Calculated properties

interstitial Cu in amorphous W₃₉Si₂₃N₃₈, starting positions at the largest voids, after relaxation, mean over sites; r2SCAN (remark: this method missed its lab check; a learned potential made the glass; single hops understate the barrier to diffusion); activation energy of the lowest-barrier elementary jump: 0.85 eV; dissolution energy at the saddle point of the lowest-barrier hop, relative to bulk Cu: 1.18 eV
an extra Mo atom in amorphous Ti42Si8N50, relaxed from the largest voids, mean over sites; r2SCAN (remark: this method missed its lab check; a learned potential made the glass; other atoms move most in some hops; single hops understate the barrier to diffusion); activation energy of the lowest-barrier elementary jump: 1.41 eV; dissolution energy at the saddle point of the lowest-barrier hop, relative to bulk Mo: 2.26 eV
interstitial Al in amorphous Ti₄₇N₃₃O₂₀, starting positions at the largest voids, after relaxation, mean over sites; RPBE on r2SCAN geometries (remark: the same calculation in r2SCAN missed its lab check; a learned potential made the glass; single hops understate the barrier to diffusion); activation energy of the lowest-barrier elementary jump: 1.06 eV; dissolution energy at the saddle point of the lowest-barrier hop, relative to bulk Al: 1.46 eV
an extra Cu atom in amorphous Ta50Si20N30, relaxed from the largest voids, mean over sites; RPBE on r2SCAN geometries (remark: the same calculation in r2SCAN missed its lab check; a learned potential made the glass; single hops understate the barrier to diffusion); activation energy of the lowest-barrier elementary jump: 0.81 eV; dissolution energy at the saddle point of the lowest-barrier hop, relative to bulk Cu: 1.33 eV
interstitial Au in amorphous Ti₄₂Si₈N₅₀, starting positions at the largest voids, after relaxation, mean over sites; RPBE on r2SCAN geometries (remark: the same calculation in r2SCAN missed its lab check; a learned potential made the glass; the glass settled further at some sites; single hops understate the barrier to diffusion); activation energy of the lowest-barrier elementary jump: 1.77 eV; dissolution energy at the saddle point of the lowest-barrier hop, relative to bulk Au: 2.51 eV
interstitial Na in amorphous Ru₃₇Ta₃₇N₂₆, starting positions at the largest voids, after relaxation, mean over sites; PBEsol on r2SCAN geometries (remark: the same calculation in r2SCAN missed its lab check; a learned potential made the glass; single hops understate the barrier to diffusion); activation energy of the lowest-barrier elementary jump: 2.33 eV; dissolution energy at the saddle point of the lowest-barrier hop, relative to bulk Na: 3.78 eV
interstitial Au in amorphous Ta₄N₅, starting positions at the largest voids, after relaxation, mean over sites; RPBE on r2SCAN geometries (remark: the same calculation in r2SCAN missed its lab check; a learned potential made the glass; the glass settled further at some sites; single hops understate the barrier to diffusion); activation energy of the lowest-barrier elementary jump: 2.16 eV; dissolution energy at the saddle point of the lowest-barrier hop, relative to bulk Au: 3.29 eV
interstitial Al in amorphous Ta₄₀W₃₅Si₂₅, starting positions at the largest voids, after relaxation, mean over sites; RPBE on r2SCAN geometries (remark: the same calculation in r2SCAN missed its lab check; a learned potential made the glass; some hops end in hardly any well; other atoms move most in some hops; some hops don't start from their lowest state; the glass settled further at some sites; single hops understate the barrier to diffusion); activation energy of the lowest-barrier elementary jump: 1.15 eV; dissolution energy at the saddle point of the lowest-barrier hop, relative to bulk Al: 1.77 eV
interstitial W in amorphous Ta₄N, starting positions at the largest voids, after relaxation, mean over sites; PBEsol on r2SCAN geometries (remark: the same calculation in r2SCAN missed its lab check; a learned potential made the glass; single hops understate the barrier to diffusion); activation energy of the lowest-barrier elementary jump: 2.22 eV; dissolution energy at the saddle point of the lowest-barrier hop, relative to bulk W: 2.90 eV
interstitial Rh in amorphous MoN, starting positions at the largest voids, after relaxation, mean over sites; RPBE on r2SCAN geometries (remark: the same calculation in r2SCAN missed its lab check; a learned potential made the glass; the glass settled further at some sites; some hops end in hardly any well; single hops understate the barrier to diffusion); activation energy of the lowest-barrier elementary jump: 1.03 eV; dissolution energy at the saddle point of the lowest-barrier hop, relative to bulk Rh: 1.96 eV
an extra W atom in amorphous WSi2, relaxed from the largest voids, mean over sites; RPBE on r2SCAN geometries (remark: the same calculation in r2SCAN missed its lab check; a learned potential made the glass; the glass settled further at some sites; single hops understate the barrier to diffusion); activation energy of the lowest-barrier elementary jump: 1.15 eV; dissolution energy at the saddle point of the lowest-barrier hop, relative to bulk W: 1.31 eV
interstitial Cu in amorphous W₃₆Si₁₄N₅₀, starting positions at the largest voids, after relaxation, mean over sites; RPBE on r2SCAN geometries (remark: the same calculation in r2SCAN missed its lab check; a learned potential made the glass; the glass settled further at some sites; single hops understate the barrier to diffusion); activation energy of the lowest-barrier elementary jump: 0.73 eV; dissolution energy at the saddle point of the lowest-barrier hop, relative to bulk Cu: 1.48 eV
interstitial Bi in amorphous Ti₄₂C₁₇N₄₁, starting positions at the largest voids, after relaxation, mean over sites; r2SCAN (remark: this method missed its lab check; a learned potential made the glass; the glass settled further at some sites; single hops understate the barrier to diffusion); activation energy of the lowest-barrier elementary jump: 1.96 eV; dissolution energy at the saddle point of the lowest-barrier hop, relative to bulk Bi: 3.72 eV
an extra Ag atom in amorphous Ru80P20, relaxed from the largest voids, mean over sites; RPBE on r2SCAN geometries (remark: the same calculation in r2SCAN missed its lab check; a learned potential made the glass; single hops understate the barrier to diffusion); activation energy of the lowest-barrier elementary jump: 1.61 eV
interstitial Rh in amorphous Mo₂C, starting positions at the largest voids, after relaxation, mean over sites; PBEsol on r2SCAN geometries (remark: the same calculation in r2SCAN missed its lab check; a learned potential made the glass; some hops end in hardly any well; single hops understate the barrier to diffusion); activation energy of the lowest-barrier elementary jump: 2.25 eV; dissolution energy at the saddle point of the lowest-barrier hop, relative to bulk Rh: 2.93 eV
interstitial Ta in amorphous TiSi, starting positions at the largest voids, after relaxation, mean over sites; RPBE on r2SCAN geometries (remark: the same calculation in r2SCAN missed its lab check; a learned potential made the glass; single hops understate the barrier to diffusion); activation energy of the lowest-barrier elementary jump: 1.26 eV; dissolution energy at the saddle point of the lowest-barrier hop, relative to bulk Ta: 1.13 eV
interstitial W in amorphous Ru₈₀P₂₀, starting positions at the largest voids, after relaxation, mean over sites; r2SCAN (remark: this method missed its lab check; a learned potential made the glass; some hops don't start from their lowest state; single hops understate the barrier to diffusion); activation energy of the lowest-barrier elementary jump: 1.44 eV
interstitial In in amorphous Ta₂N, starting positions at the largest voids, after relaxation, mean over sites; PBEsol on r2SCAN geometries (remark: the same calculation in r2SCAN missed its lab check; a learned potential made the glass; other atoms move most in some hops; single hops understate the barrier to diffusion); activation energy of the lowest-barrier elementary jump: 1.91 eV; dissolution energy at the saddle point of the lowest-barrier hop, relative to bulk In: 3.05 eV
interstitial Mg in amorphous Ru₃₇Ta₃₇N₂₆, starting positions at the largest voids, after relaxation, mean over sites; RPBE on r2SCAN geometries (remark: the same calculation in r2SCAN missed its lab check; a learned potential made the glass; single hops understate the barrier to diffusion); activation energy of the lowest-barrier elementary jump: 1.61 eV; dissolution energy at the saddle point of the lowest-barrier hop, relative to bulk Mg: 2.17 eV
an extra Ir atom in amorphous Ta36Si14N50, relaxed from the largest voids, mean over sites; r2SCAN (remark: this method missed its lab check; a learned potential made the glass; the glass settled further at some sites; single hops understate the barrier to diffusion); activation energy of the lowest-barrier elementary jump: 1.69 eV; dissolution energy at the saddle point of the lowest-barrier hop, relative to bulk Ir: 2.06 eV
interstitial Ta in amorphous Ru₅₀Ta₅₀, starting positions at the largest voids, after relaxation, mean over sites; RPBE on r2SCAN geometries (remark: the same calculation in r2SCAN missed its lab check; a learned potential made the glass; single hops understate the barrier to diffusion); activation energy of the lowest-barrier elementary jump: 1.20 eV
interstitial Si in amorphous WN, starting positions at the largest voids, after relaxation, mean over sites; PBEsol on r2SCAN geometries (remark: the same calculation in r2SCAN missed its lab check; a learned potential made the glass; single hops understate the barrier to diffusion); activation energy of the lowest-barrier elementary jump: 1.67 eV; dissolution energy at the saddle point of the lowest-barrier hop, relative to bulk Si: 1.26 eV
interstitial Si in amorphous Ti₄₂C₁₇N₄₁, starting positions at the largest voids, after relaxation, mean over sites; PBEsol on r2SCAN geometries (remark: the same calculation in r2SCAN missed its lab check; a learned potential made the glass; some hops don't start from their lowest state; single hops understate the barrier to diffusion); activation energy of the lowest-barrier elementary jump: 1.00 eV; dissolution energy at the saddle point of the lowest-barrier hop, relative to bulk Si: 0.78 eV
interstitial W in amorphous W₃₉Si₂₃N₃₈, starting positions at the largest voids, after relaxation, mean over sites; r2SCAN (remark: this method missed its lab check; a learned potential made the glass; the glass settled further at some sites; other atoms move most in some hops; single hops understate the barrier to diffusion); activation energy of the lowest-barrier elementary jump: 2.17 eV; dissolution energy at the saddle point of the lowest-barrier hop, relative to bulk W: 2.66 eV